Calculations on BiInMg (110) (F-43m) (d_slab = 5.0 Å) with HSE06 hybrid DFT yield a theoretical direct band gap of 0.540 eV.